With r2SCAN + transition-state theory with a kT/h prefactor, we obtain for an O vacancy near the interface of SiO2 on the polar faces of 4H-SiC (0.9 Å into the amorphous SiO2 from interface 1, the Si face, (0001), of 4H-SiC against SiO2, total charge 0, reaction: Si-Si + H2 → Si-H + H-Si) (remark: one path at one site in one model; may include a change elsewhere in the stack; not checked against measurements) a base-10 logarithm of the zero-point-corrected forward rate in s⁻¹ at 125 °C of -5.2, a base-10 logarithm of the zero-point-corrected forward rate in s⁻¹ at 400 °C of 2.4, a log10(k_rev/s⁻¹) with zero-point energy correction at 125 °C of -15.3 and a log10(k_rev/s⁻¹) with zero-point energy correction at 400 °C of -3.6.

With HISS + transition-state theory with a kT/h prefactor, we obtain for the Si_3≡Si• defect near the interface of SiO2 on Si-strained Si0.75Ge0.25(001) (0.8 Å into the Si0.75Ge0.25 from interface 2, total charge 0, reaction: Si• + HCl → Si-Cl + H) (remark: one path at one site in one model; the released atom ends up bonded, not free; not checked against measurements) a base-10 logarithm of the zero-point-corrected forward rate in s⁻¹ at 125 °C of 7.5, a base-10 logarithm of the zero-point-corrected forward rate in s⁻¹ at 400 °C of 9.9, a log10(k_rev/s⁻¹) with zero-point energy correction at 125 °C of -3.9 and a log10(k_rev/s⁻¹) with zero-point energy correction at 400 °C of 3.2.

With RPBE + transition-state theory with a kT/h prefactor, we obtain for an O vacancy near the interface of nitrided SiO2 on Si(001) (1.1 Å into the Si from interface 1, total charge 0, reaction: Si-Si + H2 → Si-H + H-Si) (remark: one path at one site in one model; not checked against measurements) a base-10 logarithm of the zero-point-corrected forward rate in s⁻¹ at 125 °C of -8.8, a base-10 logarithm of the zero-point-corrected forward rate in s⁻¹ at 400 °C of 0.3, a log10(k_rev/s⁻¹) with zero-point energy correction at 125 °C of -3.7 and a log10(k_rev/s⁻¹) with zero-point energy correction at 400 °C of 3.3.

With HISS + transition-state theory with a kT/h prefactor, we obtain for an O vacancy near the interface of amorphous SiO2 on amorphous InGaZnO4 (1.3 Å into the amorphous InGaZnO4 from interface 1, total charge 0, reaction: the O vacancy + H2 → 2 H on its cations) (remark: one path at one site in one model; not checked against measurements) a base-10 logarithm of the zero-point-corrected forward rate in s⁻¹ at 125 °C of 3.1, a base-10 logarithm of the zero-point-corrected forward rate in s⁻¹ at 400 °C of 7.3, a log10(k_rev/s⁻¹) with zero-point energy correction at 125 °C of -1.7 and a log10(k_rev/s⁻¹) with zero-point energy correction at 400 °C of 4.5.

With r2SCAN + transition-state theory with a kT/h prefactor, we obtain for a Si dangling bond (backed by two Si and one O) near the interface of HfO2/nitrided SiO2 on Si(001) (0.4 Å into the Si from interface 4, the lower (001) face of Si against SiO2, total charge 0, reaction: Si• + H2 → Si-H + H) (remark: one path at one site in one model; the released atom ends up bonded, not free; more than one step, with one saddle converged; the same calculation in HSE06 missed its lab check) a base-10 logarithm of the zero-point-corrected forward rate in s⁻¹ at 125 °C of 2.1 and a base-10 logarithm of the zero-point-corrected forward rate in s⁻¹ at 400 °C of 6.8.

With r2SCAN + transition-state theory with a kT/h prefactor, we obtain for regular network Al-O bond near the interface of a-In3GaZn2O8 with an a-Al2O3 overlayer (2.8 Å into the amorphous Al2O3 from interface 2, total charge 0, reaction: Al-O + H2 → Al-H + H-O) (remark: one path at one site in one model; not checked against measurements) a base-10 logarithm of the zero-point-corrected forward rate in s⁻¹ at 125 °C of 5.1 and a base-10 logarithm of the zero-point-corrected forward rate in s⁻¹ at 400 °C of 8.5.